Calculated properties

AlCuV2 (space group P4/mmm) by DFT (r2SCAN) → formation energy -0.17 eV/atom
AlNb4C2P (space group P-6m2) by HISS → volume 13.8 Å³/atom
Hf5Ta2 (space group I4/mmm) by PET-OMAD-S (machine-learned potential) → volume 20.5 Å³/atom
CuRhTi (space group C2/c) by hybrid DFT (HSE06) → formation energy -0.59 eV/atom
Ga2BAlN3As (space group Pm) by DFT (LDA) (remark: doubtful: the gap is so narrow that the bands may be inverted) → electron effective mass 0.23 m_e
PdFeOTe (space group P4/nmm) by DFT-PBEsol → volume 15.5 Å³/atom
TiCu2Br6 (space group R-3) by HLE17 (remark: doubtful) → hole mass (harmonic mean over directions) 1.223 m_e
PbTi5 (space group Cmmm) by hybrid DFT (HSE06) → density of states within about 0.2 eV of the Fermi level 0.652 states/eV per atom